Computed values

With SevenNet-l3i5 (machine-learned potential), we obtain for TiNb2Mo6 (P-1, triclinic) a bulk modulus of 218 GPa.
With HSE06, we obtain for Ta7NbN8 (P-6m2, hexagonal) a volume of 10.5 Å³/atom.
With SevenNet-0 (machine-learned potential), we obtain for melilite-type Be2Y2SiO7 an energy of formation of -3.20 eV/atom.
With HSE06, we obtain for the (100) facet of TlHBr2 (I4/mcm, tetragonal) (7.3 Å thick layer) an electron affinity of 2.77 eV.
With LDA, we obtain for the (100) facet of SrMg2AuGa (I4mm, tetragonal) (6.6 Å thick layer) a density of states within about 0.2 eV of the Fermi level of 0.601 states/eV per atom.
With HSE06, we obtain for Y2HfIr3 (P4/mmm) a density of states within about 0.4 eV of the Fermi level of 0.359 states/eV per atom.
Calculations on MgCd5Zn6S9Se3 (Cm, monoclinic) (long dopant–dopant distance) with r2SCAN (remark: doubtful: the reference from which the result counts may be unsound) yield an interaction energy of the pair (negative for attraction) of 0.180 eV.
Calculations on Fe_Ni (next to 2 Cr, 8 Ni and 2 Sb) in CrNi6Sb (P4/mmm, tetragonal) (1 out of 24) with MACE-MPA-0 (machine-learned potential) yield a substitution energy of 0.23 eV.
With HISS, we obtain for Zr_Hf in HfRhNiZn (I-4m2, tetragonal) (1 out of 8) a density of states within about 0.4 eV of the Fermi level of 0.271 states/eV per atom.
With HSE06, we obtain for BaSi2 (P6/mmm, hexagonal) a density of states within about 0.4 eV of the Fermi level of 0.459 states/eV per atom.
Calculations on the (110) facet of Rb2VF2Cl4 (C2/m, monoclinic) (5.6 Å thick layer) with HSEsol yield an electron affinity of 4.53 eV.
Calculations on the (10-10) facet of RhAuSn2 (P-3m1, trigonal) (10.8 Å thick layer) with PBEsol yield a work function of 4.37 eV.
Calculations on neutral In_i in YInSe3 (R-3, rhombohedral) (30-atom supercell, referenced to the pure elements) with PBEsol yield a defect formation energy of 0.87 eV.
With PBEsol, we obtain for S_O (site 1 of 4) in Nb2TiVO8 (Imm2, orthorhombic) (1 out of 24) a substitution energy of 4.00 eV.
With MACE-MPA-0 (machine-learned potential), we obtain for neutral Sc_i in Sc6PtBi2 (P31m, trigonal) (27-atom supercell, referenced to the pure elements) a defect formation energy of 2.32 eV.
With r²SCAN+SOC, we obtain for the (0001) facet of Au2Sb (P63/mmc, hexagonal) (4.3 Å thick layer) (remark: doubtful) a density of states within about 0.2 eV of the Fermi level of 0.605 states/eV per atom.